Calculated properties

Task: estimate the PBE result for the (11-20) ordered Ge0.25Si0.75 surface in R3m (H-passivated thin film, t = 3.9 Å).
Answer: γ (relative to bulk and molecular H2) 0.169 J m⁻²